Calculated properties

With DFT (r2SCAN), we obtain for Ni2ZrGe (P21/c) an average volume per atom of 14 Å3/atom.
With DFT (r2SCAN), we obtain for Zr$_{3}$Ho$_{4}$O$_{12}$ (P$\bar{1}$) an enthalpy of formation of -3.9 eV/atom.